First-principles data

According to PET-OMat-S (machine-learned potential), the (100) surface of PdSe2 (Pa-3) (9.3 Å film) has a surface energy of 0.21 J/m^2.

According to PW91, the (110) surface of Pb2SSe (P4/mmm) (6.0 Å film) has a valence band maximum below the vacuum level of 4.35 eV.

According to r2SCAN+D4, ordered InSe0.5S0.5 (P-3m1, No. 164) has a bulk modulus B_0 of 27 GPa.

According to DFT-PBEsol, Fe2CoAu (Pmmm) has a calculated energy band gap of 0.00 eV.

According to DFT-r2SCAN, a (11-20)-oriented surface of GaAl4As3Sb2 (R3m, No. 160) (4.2 Å film) has a mean distance to the closest neighbouring atom of 2.442 Å, a film thickness (nucleus to nucleus) of 2.938 Å and a shortest interatomic distance of 2.390 Å.

At the r2SCAN+rVV10 level, a 2D form of NbMoSe4 (Cm, No. 8) (2 layers) shows a work function of 5.74 eV.

At the DFT-PBE level, a substitutional sulfur impurity at the nitrogen site (S(N)) in dilithium cyanamide (Li2CN2) (I4/mmm, No. 139) (1 in 18) (remark: doubtful: the moment doesn't fit the electron count, so bands are partly filled on this k-mesh) shows a calculated largest gap near E_F of 3.624 eV and a calculated occupied-unoccupied gap of 0.000 eV.

According to DFT-PBE, a (110)-oriented surface of AgSe (F-43m, No. 216) (14.8 Å film) has a work function of 5.77 eV.

According to DFT-HSE06, a (11-20)-oriented surface of TiSi3C4 (P3m1, No. 156) (7.8 Å film) has an E_vac − E_CBM of 3.73 eV.

According to DFT (LDA), a 2D form of indium(II) sulfide (InS) (P-6m2, No. 187) (1 layer) (remark: doubtful: it includes the strain energy of another functional's geometry) has a heat of formation of -0.59 eV atom⁻¹.

According to DFT (LDA), In5GaAsN5 (Cm, No. 8) has an energy relative to the composition-weighted average of In5GaAs6 and In5GaN6 in their Cm forms of 111.5 meV/atom.

At the TPSS level, orthorhombic molybdenum hemicarbide shows an electronic density of states near the Fermi level (within about 0.4 eV) of 0.542 states/eV per atom.

According to PBE+D3(BJ), a 2D form of LiO4I (I41/a, No. 88) (4 layers) has a cleavage energy E_cl of 0.31 J/m^2.

According to DFT-PBEsol, a substitutional gallium impurity at the germanium site (Ga(Ge)) in ordered CoGe0.25Si0.75 (R3, No. 146) (1 in 4) (remark: doubtful) has a total spin moment per cell of 0.243 μ_B and a maximum spin magnetic moment on a single atom of 0.023 μ_B.

At the DFT-r2SCAN level, MoReS4 (C2/m, No. 12) shows an electronic density of states near the Fermi level (within about 0.4 eV) of 0.394 states/eV per atom.

At the DFT-PBE level, a (110)-oriented surface of half-Heusler MgNiBi (8.9 Å film) shows an electronic density of states near the Fermi level (within about 0.2 eV) of 0.686 states/eV per atom.

According to DFT-PBEsol, a substitutional titanium impurity (Ti(Cr)) in α-elemental chromium (3.12% Ti) has an electronic density of states near the Fermi level (within about 0.4 eV) of 0.683 states/eV per atom.

According to PW91, a substitutional magnesium impurity at the titanium site (Mg(Ti)) (site 3 of 3) in Ti6GaAlC2 (P4/mmm, No. 123) (8.33% Mg) has an electronic density of states near the Fermi level (within about 0.4 eV) of 0.655 states/eV per atom.

At the r2SCAN+rVV10 level, the (001) surface of Ta2CrSi6 (C222) (6.5 Å film) (remark: doubtful) shows a work function of 3.94 eV.

According to AM05, ordered Ta0.5Nb0.5 (Cmme, No. 67) has a volume per atom of 17.6 Å3/atom.

At the HSE06@PBE level, a substitutional nitrogen impurity at the oxygen site (N(O)) (site 2 of 3) in B-ditantalum pentoxide (C2/c, No. 15) (5% N) shows a calculated largest gap near E_F of 2.362 eV, a calculated occupied-unoccupied gap of 1.340 eV, a total spin moment per cell of 1 μ_B and a maximum spin magnetic moment on a single atom of 0.244 μ_B. When undoped Ta2O5 (phase not stated) is measured, the band gap is 3.9 eV.

According to HSEsol, a neutral Ga vacancy in GaSc3O6 (R-3) (40-atom cell) has a calculated largest gap near E_F of 4.474 eV, a calculated occupied-unoccupied gap of 0.000 eV, a total spin moment per cell of 3 μ_B and a maximum spin magnetic moment on a single atom of 0.425 μ_B.

At the DFT-PBEsol level, W2S5O (I4/mmm, No. 139) shows a volume per atom of 22.7 Å3/atom.

According to DFT-r2SCAN, a (11-20)-oriented surface of GeSiCSn (P3m1, No. 156) (7.4 Å film) has an E_vac − E_CBM of 4.26 eV.

At the DFT-PBE level, the (110) surface of RuCuAl2 (P4/mmm) (4.3 Å film) (remark: doubtful: it includes the strain energy of another functional's geometry) shows a surface energy of 1.61 J/m^2.

At the DFT-PBEsol level, the neutral zirconium vacancy (V(Zr)) (next to 6 C) in Zr2CN (P-3m1, No. 164) (36-atom cell, from the pure elements) (remark: doubtful: it includes the strain energy of another functional's geometry) shows an E_form of 9.04 eV.

At the DFT (LDA) level, a (11-20)-oriented surface of ordered Si0.5Ge0.5 (R-3m, No. 166) (5.9 Å film, hydrogen-capped) (remark: doubtful: it includes the strain energy of another functional's geometry) shows a surface energy referenced to the bulk and molecular H2 of 0.188 J/m^2.

According to DFT-PBE, a substitutional indium impurity at the tin site (In(Sn)) in SnSi2Ge3 (P3m1, No. 156) (1 in 4) has an electronic density of states near the Fermi level (within about 0.4 eV) of 0.096 states/eV per atom.

According to Stillinger-Weber (force field), Cd2ZnS2Se (Cm, No. 8) has a volume per atom of 24.0 Å3/atom.

At the DFT-PBEsol level, a 2D form of Al5InTeSe3S2 (remark: doubtful) shows an E_vac − E_CBM of 3.89 eV.

According to DFT-PBE, a (100)-oriented surface of ordered GaP0.6As0.4 (I-4m2, No. 119) (7.9 Å film) has a mean distance to the closest neighbouring atom of 2.384 Å, a film thickness (nucleus to nucleus) of 6.704 Å and a shortest interatomic distance of 2.349 Å.

At the DFT-PBE level, BaAg2S2 (P-3m1, No. 164) shows a calculated energy band gap of 0.93 eV.